DFT results

According to HSE06 with spin-orbit coupling where it matters, at 300 K, monoclinic NaLi$_{2}$In$_{3}$Se$_{3}$S$_{3}$ [Cm] has a density-of-states mass of the electrons in HSE06 of 0.86 mₑ.
At the HSE06 with spin-orbit coupling where it matters, at 300 K level, PbSn2PoTe2 [I4/mmm] shows a density-of-states mass of the electrons in HSE06 of 1.34 mₑ.
At the HSE06 with spin-orbit coupling where it matters, at 300 K level, In2TeS5 [Pnma] (carriers: electrons) shows a density-of-states mass of the electrons in HSE06 of 1.29 mₑ.
At the HSE06 with spin-orbit coupling where it matters, at 300 K level, hexagonal InGePS [P6$_{3}$mc] shows a density-of-states mass of the electrons in HSE06 of 2.25 mₑ.